We ran DFT-LDA on Cd2HgZnTe4 (space group Pm) and found that its energy of mixing from Cd3ZnTe4 and Hg3ZnTe4 in the Pm structure is 1.587 meV/atom.